compound	symmetry	theory	remark	E_mix (ref. AlP and BP, both F-43m) [meV per atom]
AlB3P4	P-43m, no. 215	GGA-PBE	-	258.1
Al3BP4	P-43m	PET-OMat-S (machine-learned potential)	-	154.7
AlBP2	P-4m2	PET-OMat-S (machine-learned potential)	doubtful: the cell and its end members may not have kept one structure	258.0